Ir/Hf(0001) (single adatom) by DFT-PBEsol => nearest-neighbor Hf distance at the saddle point of the minimum-barrier hop 2.48 Å, height h at the TS of the most favorable hop, above the top atom of the clean surface 1.76 Å, magnitude of the adatom's Hirshfeld spin moment at the transition state of the lowest-barrier hop 0.00 μ_B